When the reaction Ni(iPr-dad)2* → Ni(CH3CH(CH3)NCHCHNC(CH3)CH3)(iPr-dad)* + H* on Ni/Si-terminated NiSi(111) precovered with 1.3 N(CH3)2 per nm² (1.54 nm² cell, iPr-dad: 1,4-diisopropyl-1,4-diazabutadiene) is calculated with harmonic transition-state theory on rev-vdW-DF2 (remark: this method missed its lab check on clean surfaces' barriers; any barrier to entering the layer is left out; may be too fast, as any rise to the separated fragments isn't counted), the log10 of the probability of reaction per impinging gas molecule at 300 °C, provided the layer does not block it is 0.0.

When the reaction CoCp(CO)2* → Co(cyclo[CCHCHCHCH])(CO)2* + H* on Co(0001) is calculated with harmonic transition-state theory on rev-vdW-DF2 (remark: this method missed its lab check on barriers; a ligand is bound by another atom than usual; an adsorbate's ring lies on the surface, and has nearly left its metal; a lower path, on which other bonds change too, may exist), the log10 of the reverse reaction rate per site in s⁻¹ at unit coverages and 300 °C is 4.8.

We ran DFT-r2SCAN on a Ga atom (with a share of the trapped electrons; neighbours O at 1.85, 1.96 and 2.06 Å; nearest metal Ga at 2.49 Å; 1.22 Å from the defect) at an O vacancy (charge 0; the missing O was bonded to 2 Ga and 2 Zn; nearest metals Ga at 1.2 Å, Ga at 1.6 Å, Zn at 2.4 Å, Zn at 2.4 Å and Zn at 3.4 Å) in amorphous ternary oxide containing gallium and zinc in a mole ratio of 1 to 1 (remark: not checked against measurements; a learned potential made the glass; with the core hole its sign may differ) and found that its ΔEB(Ga 1s, initial state) with respect to the pristine-film Ga average is 0.41 eV and its Ga 1s binding energy shift in the initial-state approximation, relative to the same atom without the defect is 0.32 eV.

We ran RPBE-D3(0) on r2SCAN+rVV10 geometries on a single Si atom on freestanding graphene with one N-substituted nanopore (six-carbon ring removed, all 6 rim C atoms replaced) (remark: barely checked against measurements) and found that its deepest-site energy with respect to the adsorbed atom on the undefected layer is -4.30 eV.

When a Mo atom occupying a Ga lattice site (MoGa) in zinc-blende gallium arsenide (overall spin moment 2 μB when the defect charge is +1, 1 μB when it is 0) is calculated with DFT-r2SCAN (remark: the spin is unsure; this method missed its lab check), the E(+1/0) - E_VBM is 0.69 eV and the E_CBM - E(+1/0) is 0.27 eV.

We ran HSE06 on r2SCAN geometries on heavily B-doped 4H-SiC (P6_3mc) with 6.25% substitution on the C sublattice (3.0×10²¹ cm⁻³) (neutral dopants periodically arranged on quasi-cubic sites (4 Si neighbors, symmetry 3m), undoped lattice constants from r2SCAN, SOC omitted) (remark: not checked against measurements; another form is close in energy, and other methods may prefer it; unreliable, as the coarse k-mesh may polarize the carriers falsely; its carriers are neither clearly free nor bound) and found that its CBM exchange splitting ΔEex (minority − majority) is 0.021 eV.

When intact adsorbed AlEt2Cl on α-cristobalite SiO2(101) slab with single (Q3) silanols at a coverage of 4.9 nm⁻² (adsorbate coverage of 0.61 per nm²) is calculated with r2SCAN on r2SCAN+rVV10 geometries, the adsorbate-induced vacuum level shift relative to the adsorbate-free surface is 0.20 eV.

We ran ωB97M-V/SMD//B3LYP-D4 on the aqueous cleavage of the Si-N bond of Si(OSiH3)(NH2)2-NHSiH3 (a cluster model of silicon oxynitride) by HF with HCl (3 further explicit waters, etchant at 1 mol/L, its parts already together, associative path) (remark: this method missed its lab check) and found that its relative Gibbs energy of the pre-reactive complex (25 °C, separated reactants as zero) is -30.2 kJ/mol, its G_rel of the 1st TS (Si–F formation with 4-fold H transfer, 25 °C, separated reactants as reference) is -12.2 kJ/mol, its ΔG of the first intermediate (adduct) vs. separated reactants at 25 °C is -97.8 kJ/mol, its relative free energy of TS2 at 25 °C (Si-O bond formation, separated reactants taken as zero) is -68.9 kJ/mol, its Gibbs free energy of the second intermediate (adduct) relative to the separated reactants at 25 °C is -100.7 kJ/mol and its Gibbs free energy of TS3 (3 H transfers) relative to the separated reactants at 25 °C is -67.4 kJ/mol.

When the band of the antisymmetric Hf-N stretch of N bonded to two C and Hf (mixed with the rock of CH3 bonded to N; one mode per cell) at the reacting site after the step N-H* + Hf(NMe2)4 → N-Hf(NMe2)3* + HNMe2 on β-Si3N4(0001) with 6.0 NH2 and 6.0 NH per nm² (1.5 nm² cell) is calculated with rev-vdW-DF2 (remark: such values missed their lab check in r2SCAN+rVV10; the product may have lower forms; less sure, as it couples to atoms that were held), the ν̃_harm is 507 cm-1.

When gaseous AlFBr2 (name: dibromofluoroaluminium) is calculated with G0W0@ωB97X-D3(BJ)//ωB97X-D3(BJ) (remark: not checked against measurements), the negative of the energy of occupied level 2 relative to vacuum, counted from the highest, degenerate levels grouped is 11.6 eV, the negative of the energy of occupied level 3 relative to vacuum, counted from the highest, degenerate levels grouped is 12.0 eV, the negative of the energy of occupied level 4 relative to vacuum, counted from the highest, degenerate levels grouped is 12.9 eV, the negative of the energy of occupied level 5 relative to vacuum, counted from the highest, degenerate levels grouped is 14.4 eV, the negative of the energy of occupied level 6 relative to vacuum, counted from the highest, degenerate levels grouped is 15.7 eV and the negative of the energy of occupied level 7 relative to vacuum, counted from the highest, degenerate levels grouped is 17.2 eV.

We ran r2SCAN+rVV10 on AsH3 on aminated monoclinic HfO2(001) bearing 3.8 nm⁻² bridging NH2 and 3.8 nm⁻² bridging OH (not dissociated, surface concentration 0.95E14 cm-2) (remark: the surface is metastable, as it has a lower form) and found that its d_min(As_ads-Hf_surf) is 3.16 Å and its largest Δd(As-H) on adsorption is -0.005 Å.

When the band of the Si-H stretch of SiH bonded to Ge and two Si (one mode per cell) at the reacting site after the step Si2H6(g) → Si2H5* + H* (at the two atoms of one dimer (bare Si and bare Si)) on clean Si0.75Ge0.25(001)(2×1) (cell area 2.4 nm²) is calculated with r2SCAN+rVV10 (remark: not checked against measurements; the product may have lower forms), the absolute IR intensity A per cell (E-field perpendicular to the surface) is 10 km/mol.

When the aqueous cleavage of the Si-O bond of Si(CH2CH2CF3)(CH3)2-OSiH3 (a cluster model of a silylated oxide or low-k film) by HF with H3O⁺ (3 further explicit waters, etchant at 1 mol/L, its parts already together, direct path with no adduct) is calculated with PBE0-D3(BJ)/SMD//B3LYP-D4 (remark: this method missed its lab check), the relative Gibbs energy of the pre-reactive complex (25 °C, separated reactants as zero) is 28.1 kJ/mol, the ΔG‡ relative to separated reactants (Si–F forming, Si–O breaking, 3 H transfers, 25 °C) is 89.1 kJ/mol and the free energy of the product complex with respect to the isolated reactants at 25 °C is 15.7 kJ/mol.

When a La atom occupying a Hf lattice site (LaHf) in ordered Hf0.5Zr0.5O2 in Pc (polar orthorhombic phase, Hf and Zr in alternate (001) planes, charge +2, spin 3/2, about C1 symmetry, nucleus: Zr with 7 O at 2.03 to 2.28 Å, 8.26 Å from the atom with the most spin) is calculated with PBEsol on HSE06 geometries (remark: a lower, rearranged state exists; the defect's images may have set the spin's place; the isotropic part is numerically unsure by about 3 MHz; the isotropic part lacks core polarization), the isotropic ⁹¹Zr HFCC is -2.80 MHz.

When a surface O atom (bonded to 3 Zn; 2.7 Å below the adsorbate-free surface's top heavy atom) beside intact adsorbed SiMe3Cl on fluorinated wurtzite ZnO(10-10), with 11.9 F per nm² (coverage 0.75 per nm²) is calculated with r2SCAN+rVV10 (remark: the surface is metastable, as it has a lower form; at best metastable, as a reacted form is lower; a bond of the surface opens), the shortest O-Zn bond distance is 1.87 Å and the longest O-Zn bond distance is 1.90 Å.

When a complex of an In atom occupying a Ga lattice site and a Zn atom occupying a Ga lattice site (InGa–ZnGa) in beta-gallium oxide (charge 0, spin 1/2, on the Ga site with 4 O at a mean 1.84 Å and the Ga site with 6 O at a mean 2.00 Å, about Cs symmetry, nucleus: Ga with 6 O at 1.88 to 2.10 Å, 4.35 Å from the atom with the most spin, mean of 2 alike) is calculated with DFT-HSE06 (remark: the sign means little, as η is near 1), the ⁶⁹Ga nuclear quadrupole coupling eQV_zz/h is -17.4 MHz and the electric field gradient asymmetry parameter is 0.95.

When diffusion of the F_O-V_O complex in monoclinic zirconia in P21/c (path: the lowest for long-range travel within one plane, charge +1) is calculated with DFT-r2SCAN (remark: not checked against measurements), the migration energy is 2.44 eV.

We ran HISS on an O vacancy near the interface of SiO2 on the polar faces of 4H-SiC (model 3) (0.6 Å into the amorphous SiO2 from interface 2, the C face, (000-1), of 4H-SiC against SiO2, total charge 0, reaction: Si-C + HF → Si-F + H-C) (remark: one path at one site in one model; an end point may not be fully relaxed; may include a change elsewhere in the stack; not checked against measurements) and found that its activation barrier in the forward direction is 2.71 eV, its reverse activation energy is 3.58 eV and its ΔE = E_final − E_initial is -0.87 eV.

We ran r2SCAN on r2SCAN+rVV10 geometries on a C atom (bonded to 3 H and N; one of 6 alike) of intact adsorbed HfCp(NMe2)3 on pristine hexagonal La2O3(0001) (adsorbate coverage of 0.83 per nm²) (remark: a little less sure, as it converged slowly) and found that its Bader atomic charge q(C) in the core-hole final state, hole charge counted is -0.76 e and its adsorbate Bader electron gain in the core-hole state (overstates charge transfer) is 0.14.

We ran r2SCAN + harmonic transition-state theory on a single oxygen vacancy near the interface between (100)-oriented orthorhombic Hf0.5Zr0.5O2 and the amorphous Al2O3 beneath it (5.9 Å into the orthorhombic Hf0.5Zr0.5O2 from interface 1, total charge +1, reaction: H in the O vacancy → the vacancy + H on a nearby anion) (remark: one path at one site in one model; only H's modes are counted, with one too many at the saddle; no tunnelling; not checked against measurements) and found that its KIE (kH/kD) of the forward reaction at 125 °C is 0.6 and its KIE (kH/kD) of the forward reaction at 400 °C is 0.8.

When the arsenic vacancy near the interface between HfO2 and In-terminated InAs(001) (IF 1, upper cation-terminated (001) InAs face against HfO2, depth 5.0 Å in InAs, NN: 4 In) is calculated with DFT-HSE06 (remark: one site in one model), the net spin moment of the cell at charge +3 is 0.00 Bohr magnetons and the shortest distance between In atoms on opposite sides of the vacancy, charge state +3 is 5.13 Å.

We ran PBE0-D3(BJ)//ωB97X-D3(BJ) on the gas-phase ligand exchange Pt(CH3)2(cod) + AlH(CH3)2 → PtH(CH3)(cod) + Al(CH3)3 (cod: 1,5-cyclooctadiene) (remark: not checked against measurements) and found that its reaction enthalpy ΔHr (298 K) is -39.8 kJ/mol.

We ran r2SCAN+rVV10 on HCOOH on the (101) face of fluorinated anatase TiO2 with 5.2 terminal F and 5.2 bridging F per nm² (not dissociated, surface concentration 0.86E14 cm-2) (remark: not checked against measurements) and found that its adsorption energy E_ads (negative = exothermic) is -0.56 eV.

We ran r2SCAN+rVV10 on the reaction O-H* + O-Ta(NtBu)(NEt2)2* → (O)2Ta(NtBu)(NEt2)* + HNEt2 (later ligand exchange; following O-H* + Ta(NtBu)(NEt2)3 → O-Ta(NtBu)(NEt2)2* + HNEt2; the grafted Ta is bonded to one O of the surface) on non-crystalline Ta2O5 with 4.7 surface OH per nm² (1.27 nm² surface cell) (remark: may be largely strain; one patch of a glass that a learned potential made; other bonds change too; the starting surface has a lower form) and found that its r(Ta-O), bond formed, in the product geometry is 1.93 Å.